First-principles data

Task: estimate the PET-OMat-S (machine-learned potential) result for CsSnTe2S (space group P1) (remark: doubtful: the cell and its end members may not have kept one structure).
Answer: energy of mixing from CsSnS3 and CsSnTe3 in the P-1 structure 11.07 meV/atom